{"formula": "Ag8P(110) surface", "sg": "I4/mmm, no. 139", "case": "12.1 Å thick film", "xc": "HSE12s", "remark": "doubtful: it includes the strain energy of another functional's geometry", "surface energy [J/m²]": 0.87}
{"formula": "TaCu2Al(110) surface", "sg": "P4mm, no. 99", "case": "8.0 Å thick film", "xc": "DFT-PBEsol", "surface energy [J/m²]": 2.13}
{"formula": "GaB2P2Sb(11-20) surface", "sg": "P3m1, no. 156", "case": "9.0 Å thick film", "xc": "PET-MAD-S 1.6 (machine-learned potential)", "surface energy [J/m²]": 0.90}
{"formula": "Ba2InPbP(010) surface", "sg": "P21/m, no. 11", "case": "4.7 Å thick film", "xc": "r2SCAN+SOC", "remark": "doubtful: it includes the strain energy of another functional's geometry", "surface energy [J/m²]": 0.49}
{"formula": "BaCaS2(11-20) surface", "sg": "P63/mmc, no. 194", "case": "4.2 Å thick film", "xc": "DFT (LDA)", "remark": "doubtful: it includes the strain energy of another functional's geometry", "surface energy [J/m²]": 0.68}
{"formula": "LaRu2NiGa4(10-10) surface", "sg": "R-3m, no. 166", "case": "6.0 Å thick film", "xc": "DFT-PBEsol", "surface energy [J/m²]": 1.78}
{"formula": "Cs2PbBr4(100) surface", "sg": "C2/m, no. 12", "case": "6.2 Å thick film", "xc": "DFT-PBEsol", "surface energy [J/m²]": 0.15}
{"formula": "SbAs2Se6(010) surface", "sg": "C2/c, no. 15", "case": "10.4 Å thick film", "xc": "DFT-HSE06", "remark": "doubtful: it includes the strain energy of another functional's geometry", "surface energy [J/m²]": 0.08}
{"formula": "rocksalt yttrium monosulphide(001) surface", "sg": "Fm-3m, no. 225", "case": "16.4 Å thick film", "xc": "mBEEF", "remark": "doubtful: it includes the strain energy of another functional's geometry", "surface energy [J/m²]": 0.51}
{"formula": "CdZn4S3Te2(100) surface", "sg": "Imm2, no. 44", "case": "8.1 Å thick film", "xc": "DFT-PBEsol", "surface energy [J/m²]": 0.32}
{"formula": "Ti2WNi(110) surface", "sg": "P4/mmm, no. 123", "case": "10.9 Å thick film", "xc": "DFT-HSE06", "remark": "doubtful: it includes the strain energy of another functional's geometry", "surface energy [J/m²]": 2.52}
{"formula": "FePd2Cu(110) surface", "sg": "P4/mmm, no. 123", "case": "7.7 Å thick film", "xc": "DFT (LDA)", "remark": "doubtful: it includes the strain energy of another functional's geometry", "surface energy [J/m²]": 2.14}
{"formula": "Y2TeS(11-20) surface", "sg": "R3m, no. 160", "case": "5.9 Å thick film", "xc": "MACE-MPA-0 (machine-learned potential)", "surface energy [J/m²]": 0.79}
{"formula": "IrPt2Sn4(10-11) surface", "sg": "R-3m, no. 166", "case": "10.9 Å thick film", "xc": "PET-OMat-S (machine-learned potential)", "surface energy [J/m²]": 0.73}
{"formula": "Au7Ag2In2(110) surface", "sg": "C2/m, no. 12", "case": "12.4 Å thick film", "xc": "DFT-PBEsol", "remark": "doubtful: the cells may differ in a second way, such as a distortion that only some of them made, so their differences needn't come from the stated change", "surface energy [J/m²]": 0.89}
{"formula": "Ir5Pt(101) surface", "sg": "P4/mmm, no. 123", "case": "10.6 Å thick film", "xc": "DFT-HSE06", "remark": "doubtful: it includes the strain energy of another functional's geometry", "surface energy [J/m²]": 2.85}
{"formula": "La5FeAg2(100) surface", "sg": "Pbam, no. 55", "case": "9.1 Å thick film", "xc": "HISS", "remark": "doubtful: it includes the strain energy of another functional's geometry", "surface energy [J/m²]": 0.58}
{"formula": "Ti3Ir2NiIn2Al(010) surface", "sg": "Amm2, no. 38", "case": "19.0 Å thick film", "xc": "PET-OMat-S (machine-learned potential)", "surface energy [J/m²]": 1.55}
{"formula": "UMoC2(001) surface", "sg": "Pnma, no. 62", "case": "11.0 Å thick film", "xc": "SCAN+rVV10", "remark": "doubtful: it includes the strain energy of another functional's geometry", "surface energy [J/m²]": 3.39}
{"formula": "NaVF4", "sg": "P21/c", "case": "(001) surface, 11.0 Å film", "xc": "HISS", "remark": "doubtful: it includes the strain energy of another functional's geometry", "surface energy [J/m²]": 0.53}
{"formula": "ReGaSi", "sg": "P4/nmm", "case": "(110) surface, 4.5 Å film", "xc": "DFT-r2SCAN", "surface energy [J/m²]": 2.16}
{"formula": "Ni2Ga2Al(11-20) surface", "sg": "P-3m1, no. 164", "case": "8.0 Å thick film", "xc": "DFT-r2SCAN", "surface energy [J/m²]": 1.60}
{"formula": "Sc3BC3(110) surface", "sg": "P4/mmm, no. 123", "case": "11.7 Å thick film", "xc": "DFT (LDA)", "remark": "doubtful: it includes the strain energy of another functional's geometry", "surface energy [J/m²]": 1.51}
{"formula": "AgCu5(010) surface", "sg": "Amm2, no. 38", "case": "3.9 Å thick film", "xc": "MACE-MPA-0 (machine-learned potential)", "surface energy [J/m²]": 1.26}
{"formula": "CuFeSb", "sg": "R3m", "case": "(11-20) surface, 6.1 Å film", "xc": "SOGGA", "remark": "doubtful: it includes the strain energy of another functional's geometry", "surface energy [J/m²]": 1.08}
{"formula": "TiAl5", "sg": "Cmmm", "case": "(010) surface, 12.5 Å film", "xc": "DFT-PBEsol", "surface energy [J/m²]": 1.08}
{"formula": "V6Mo(11-20) surface", "sg": "R-3, no. 148", "case": "16.7 Å thick film", "xc": "r2SCAN+SOC", "surface energy [J/m²]": 3.08}
{"formula": "MgZrCo(110) surface", "sg": "Cmcm, no. 63", "case": "12.4 Å thick film", "xc": "r2SCAN+rVV10", "surface energy [J/m²]": 1.87}
{"formula": "CaPtAl4(110) surface", "sg": "Cmcm, no. 63", "case": "4.0 Å thick film", "xc": "DFT-r2SCAN", "surface energy [J/m²]": 1.30}
{"formula": "V4Mo3(0001) surface", "sg": "R-3m, no. 166", "case": "18.6 Å thick film", "xc": "DFT (LDA)", "remark": "doubtful: it includes the strain energy of another functional's geometry", "surface energy [J/m²]": 3.45}
{"formula": "Zn2InSb2(10-11) surface", "sg": "P-3m1, no. 164", "case": "13.4 Å thick film", "xc": "PET-OMAD-S (machine-learned potential)", "surface energy [J/m²]": 0.33}
{"formula": "NbPd2(010) surface", "sg": "Immm, no. 71", "case": "11.7 Å thick film", "xc": "HSE03", "remark": "doubtful: it includes the strain energy of another functional's geometry", "surface energy [J/m²]": 2.40}